[r2SCAN] BiMgSbO6 (P42nm), (100) surface: γ_surf = 1.28 J/m²
[r2SCAN] NaScHfSe4 (P21/m), (001) surface: γ_surf = 0.24 J/m²
[r2SCAN] Sc7Pd39BeSn8Si (Imm2), (101) surface: γ_surf = 1.47 J/m²
[r2SCAN] Lu2FeIr5B2 (P4/mbm), (100) surface: γ_surf = 2.49 J/m²
[r2SCAN+rVV10] C (Immm), (011)-oriented surface: γ_surf = 0.10 J/m²; vs measured: C (graphite, P63/mmc): mean surface energy 0.11 J/m² (powder)
[r2SCAN] Cs8N22O2 (Pmm2), (110)-oriented surface: γ_surf = 0.17 J/m²
[r2SCAN] As2BeSn (Pna2_1), (120)-oriented surface: γ_surf = 0.72 J/m²
[r2SCAN] Pt4Rh3Ta (P4/mmm), (001)-oriented surface: γ_surf = 1.76 J/m²